Crystal & Space group & Case & Method & Remark & Result \\
\hline
AuAl$_{2}$ & No. 225 & Re in solid solution, chemical potentials bounded by the elemental phases or spontaneous vacancy formation, competing compounds not considered & RPBE on r²SCAN geometries & the same calculation in r2SCAN missed its lab check; a moment differs between the k-meshes; this route is in doubt & equilibrium activation energy of diffusion by Al vacancies, from its most stable site (Au-rich) 2.37 eV; equilibrium activation energy of diffusion by Al vacancies, from its most stable site (Al-rich) 4.88 eV \\
ScAl & No. 221 & K in solid solution, chemical potentials bounded by the elemental phases or spontaneous vacancy formation, competing compounds not considered & PBEsol on r²SCAN geometries & the same calculation in r2SCAN missed its lab check; this route is in doubt & equilibrium activation energy of diffusion by Al vacancies, from its most stable site (Sc-rich) 3.19 eV; equilibrium activation energy of diffusion by Al vacancies, from its most stable site (Al-rich) 5.99 eV \\
NbAl$_{3}$ & No. 139 & Fe in solid solution, chemical potentials bounded by the elemental phases or spontaneous vacancy formation, competing compounds not considered & optB86b-vdW on r²SCAN geometries & the same calculation in r2SCAN missed its lab check & equilibrium activation energy of diffusion by Al vacancies, from its most stable site (Nb-rich) 2.71 eV; equilibrium activation energy of diffusion by Al vacancies, from its most stable site (Al-rich) 4.84 eV \\